Calculations on Mg4SeTe3 (P3m1) with GGA-PBEsol yield a ΔH_f of -0.91 eV atom⁻¹.

Calculations on Sc2SSe2 (P-6m2) with GGA-PBE yield a ΔH_f of -1.53 eV atom⁻¹.

Calculations on CaInAs (P63/mmc) with PET-MAD-S 1.6 (machine-learned potential) yield a ΔH_f of -0.48 eV atom⁻¹.

With WC, we obtain for HgCd5S6 (P3m1) (remark: doubtful: it includes the strain energy of another functional's geometry) a ΔH_f of -0.54 eV atom⁻¹.

With PBE+U, we obtain for V2TmLiO6 (C2/c) a ΔH_f of -2.85 eV atom⁻¹.

With r²SCAN, we obtain for CsCl-type FeCo (remark: doubtful: it includes the strain energy of another functional's geometry) a ΔH_f of -0.22 eV atom⁻¹.

Calculations on PbAu2GeSe4 (I-4) with GGA-PBEsol yield a ΔH_f of -0.08 eV atom⁻¹.

Calculations on willemite-II Si3N4 with GGA-PBEsol yield a ΔH_f of -1.09 eV atom⁻¹. As measured, Si3N4 (β, P63) has a formation enthalpy of -852 kJ/mol, or -1.261 eV/atom.